{"compound": "4H-SiC(0001)–H (one H per topmost Si) after Br substitution at 6.1 sites per nm²", "system": "reaction H(surface) + HBr(g) → Br(surface) + H2(g), A = 0.98 nm² per surface cell", "method": "HSE06//r2SCAN+rVV10", "remark": "r2SCAN+rVV10 missed its lab check on metals; on the hexagonally stacked one of this polytype's two terraces", "mean reaction energy between zero coverage and this coverage [eV]": -0.45, "incremental reaction energy, averaged from 3.1 per nm² up to this coverage [eV]": -0.23}